Calculated properties

ordered PbSe0.5Te0.5 (R-3m), -1% biaxial strain in the (0001) plane; r2SCAN; energy relative to the unstrained structure 1.395 meV/atom; mean in-plane stress σ∥ (positive = tensile) -0.703 GPa